* a-In2O3, In atom (bonded to 5 O at 2.10 to 2.18 Å), non-defective cell, melt-quench realization 3: r²SCAN (remark: such values missed their lab check, which had only other elements; a learned potential made the glass) quadrupole coupling constant C_Q of ¹¹⁵In -129 MHz, electric field gradient asymmetry parameter 0.83
* amorphous In-Ga-Zn oxide (In:Ga:Zn = 1:4:1), In atom (bonded to 5 O at 2.05 to 2.46 Å), defect-free, quenched sample 1: r²SCAN with semicore states (remark: such values missed their lab check, which had only other elements; a learned potential made the glass) quadrupole coupling constant C_Q of ¹¹⁵In 197 MHz
* amorphous InGaZnO4 of low density (5.24 g/cm³), In atom (with a share of the trapped electrons; neighbours O at 2.03, 2.14, 2.29 and 2.37 Å; nearest metal In at 2.76 Å; 2.09 Å from the defect) at an O vacancy (charge 0; the missing O was bonded to 2 In and 2 Zn; nearest metals In at 2.1 Å, In at 2.1 Å, Zn at 2.5 Å, Zn at 2.6 Å and Ga at 3.7 Å): LAK on r²SCAN geometries (remark: such values missed their lab check, which had only other elements; a learned potential made the glass; includes a lasting rearrangement of the glass) quadrupole coupling constant C_Q of ¹¹⁵In -328 MHz, electric field gradient asymmetry parameter 0.56
* amorphous indium-zinc oxide (2:1 In:Zn), In atom (bonded to 5 O; 3.06 Å from the defect) at interstitial H (charge +1; as a hydroxyl; nearest metals In at 2.6 Å, Zn at 2.6 Å, In at 2.7 Å, In at 3.1 Å and In at 3.2 Å): LAK on r²SCAN geometries (remark: such values missed their lab check, which had only other elements; a learned potential made the glass; includes a lasting rearrangement of the glass) quadrupole coupling constant C_Q of ¹¹⁵In 260 MHz
* a-In–Ga–Zn–O with cation ratio In:Ga:Zn = 1:1:2, In atom (with a share of the trapped electrons; neighbours O at 2.19, 2.22, 2.23 and 2.42 Å; nearest metal Zn at 2.85 Å; 3.47 Å from the defect) at an O vacancy holding one H (charge -1; as H on metal; the missing O was bonded to 1 In, 1 Ga and 2 Zn; nearest metals Zn at 2.0 Å, Ga at 2.0 Å, In at 2.1 Å, Zn at 2.3 Å and Zn at 3.4 Å): r²SCAN (remark: such values missed their lab check, which had only other elements; a learned potential made the glass; it may ionize in a larger cell; metals trap two of the electrons, and in HSE06 such forms are almost never as stable as charge +1) quadrupole coupling constant C_Q of ¹¹⁵In 382 MHz, electric field gradient asymmetry parameter 0.54
* a-In–Ga–Zn–O with cation ratio In:Ga:Zn = 5:1:3, In atom (bonded to 5 O; 3.36 Å from the defect) at an O vacancy holding two H (charge 0; as two H on metals; the missing O was bonded to 3 In and 1 Zn; nearest metals In at 1.9 Å, In at 2.5 Å, In at 2.5 Å, Zn at 2.6 Å and In at 3.6 Å): r²SCAN (remark: such values missed their lab check, which had only other elements; a learned potential made the glass) quadrupole coupling constant C_Q of ¹¹⁵In 368 MHz, electric field gradient asymmetry parameter 0.67
* amorphous In-Ga-Zn oxide (In:Ga:Zn = 3:1:2), In atom (bonded to 5 O; 3.32 Å from the defect) at an O vacancy holding two H (charge 0; as two H on metals; the missing O was bonded to 2 In and 1 Ga; nearest metals In at 1.8 Å, Ga at 2.1 Å, In at 2.4 Å, Ga at 3.1 Å and Zn at 3.4 Å): LAK on r²SCAN geometries (remark: such values missed their lab check, which had only other elements; a learned potential made the glass; includes a lasting rearrangement of the glass) quadrupole coupling constant C_Q of ¹¹⁵In -120 MHz
* a-In–Ga–Zn–O with cation ratio In:Ga:Zn = 4:1:1, In atom (bonded to 6 O; 2.67 Å from the defect) at an O vacancy (charge +2; the missing O was bonded to 3 In and 1 Zn; nearest metals Zn at 2.1 Å, In at 2.4 Å, In at 2.7 Å, In at 2.8 Å and Ga at 3.2 Å): HSE06 on r²SCAN geometries (remark: such values missed their lab check, which had only other elements; a learned potential made the glass; includes a lasting rearrangement of the glass) quadrupole coupling constant C_Q of ¹¹⁵In 142 MHz
* amorphous In-Ga-Zn oxide (In:Ga:Zn = 2:2:1), In atom (bonded to 6 O at 2.15 to 2.48 Å), defect-free, quenched sample 7: HSE06 on r²SCAN geometries (remark: such values missed their lab check, which had only other elements; a learned potential made the glass; the sign means little, as η is near 1) quadrupole coupling constant C_Q of ¹¹⁵In -187 MHz
* a-In–Ga–Zn–O with cation ratio In:Ga:Zn = 2:1:2, In atom (bonded to 5 O; 3.85 Å from the defect) at an O vacancy (charge +2; the missing O was bonded to 2 In, 1 Ga and 1 Zn; nearest metals Zn at 1.9 Å, Ga at 2.0 Å, In at 2.4 Å, In at 2.6 Å and Ga at 3.3 Å): LAK on r²SCAN geometries (remark: such values missed their lab check, which had only other elements; a learned potential made the glass; the sign means little, as η is near 1) quadrupole coupling constant C_Q of ¹¹⁵In -143 MHz
* a-In–Ga–Zn–O with cation ratio In:Ga:Zn = 3:1:1, In atom (bonded to 5 O; 3.92 Å from the defect) at interstitial H (charge -1; as H on metal; nearest metals Zn at 1.7 Å, In at 1.9 Å, Zn at 2.5 Å, Ga at 3.0 Å and In at 3.1 Å): HSE06 on r²SCAN geometries (remark: such values missed their lab check, which had only other elements; a learned potential made the glass; usually not the lowest form at this charge) quadrupole coupling constant C_Q of ¹¹⁵In -401 MHz
* a-In–Ga–Zn–O with cation ratio In:Ga:Zn = 10:1:1, In atom (bonded to 5 O at 2.04 to 2.38 Å), non-defective cell, melt-quench realization 4: HSE06 on r²SCAN geometries (remark: such values missed their lab check, which had only other elements; a learned potential made the glass) quadrupole coupling constant C_Q of ¹¹⁵In -329 MHz
* a-In–Ga–Zn–O with cation ratio In:Ga:Zn = 2:1:1, In atom (bonded to 6 O at 2.13 to 2.21 Å), non-defective cell, melt-quench realization 5: r²SCAN (remark: such values missed their lab check, which had only other elements; a learned potential made the glass) quadrupole coupling constant C_Q of ¹¹⁵In -85 MHz, electric field gradient asymmetry parameter 0.42
* a-In–Ga–Zn–O with cation ratio In:Ga:Zn = 1:3:2, In atom (bonded to 5 O; 3.63 Å from the defect) at an O vacancy holding two H (charge +2; as one H on metal and a hydroxyl; the missing O was bonded to 2 Ga and 1 Zn; nearest metals Ga at 1.7 Å, Zn at 1.9 Å, Ga at 2.5 Å, Ga at 3.1 Å and In at 3.5 Å): r²SCAN (remark: such values missed their lab check, which had only other elements; a learned potential made the glass) quadrupole coupling constant C_Q of ¹¹⁵In 235 MHz, electric field gradient asymmetry parameter 0.79
* amorphous indium-zinc oxide (5:1 In:Zn), In atom (bonded to 5 O; to 4 O without the defect; 2.43 Å from the defect) at interstitial H (charge -1; as a hydroxyl; nearest metals In at 2.4 Å, In at 2.6 Å, In at 2.6 Å, In at 2.9 Å and In at 3.0 Å): r²SCAN (remark: such values missed their lab check, which had only other elements; a learned potential made the glass; it may ionize in a larger cell; metals trap two of the electrons, and in HSE06 such forms are almost never as stable as charge +1; includes a lasting rearrangement of the glass) quadrupole coupling constant C_Q of ¹¹⁵In -242 MHz, electric field gradient asymmetry parameter 0.87
* a-In–Ga–Zn–O with cation ratio In:Ga:Zn = 5:1:6, In atom (bonded to 5 O at 2.06 to 2.38 Å), non-defective cell, melt-quench realization 2: LAK on r²SCAN geometries (remark: such values missed their lab check, which had only other elements; a learned potential made the glass) quadrupole coupling constant C_Q of ¹¹⁵In -307 MHz
* amorphous In-Ga-Zn oxide (In:Ga:Zn = 1:2:1), In atom (bonded to 5 O at 2.08 to 2.20 Å), defect-free, quenched sample 3: r²SCAN with semicore states (remark: such values missed their lab check, which had only other elements; a learned potential made the glass; the sign means little, as η is near 1) quadrupole coupling constant C_Q of ¹¹⁵In 199 MHz
* a-In–Ga–Zn–O with cation ratio In:Ga:Zn = 4:2:3, In atom (bonded to 5 O at 2.09 to 2.19 Å), non-defective cell, melt-quench realization 3: HSE06 on r²SCAN geometries (remark: such values missed their lab check, which had only other elements; a learned potential made the glass) quadrupole coupling constant C_Q of ¹¹⁵In 128 MHz
* a-In–Ga–Zn–O with cation ratio In:Ga:Zn = 1:3:6, In atom (bonded to 4 O; to 5 O without the defect; 2.69 Å from the defect) at an O vacancy holding two H (charge +2; as one H on metal and a hydroxyl; the missing O was bonded to 1 In, 1 Ga and 1 Zn; nearest metals Ga at 2.1 Å, Zn at 2.5 Å, In at 2.7 Å, Zn at 3.3 Å and Ga at 3.5 Å): r²SCAN (remark: such values missed their lab check, which had only other elements; a learned potential made the glass) quadrupole coupling constant C_Q of ¹¹⁵In 639 MHz, electric field gradient asymmetry parameter 0.42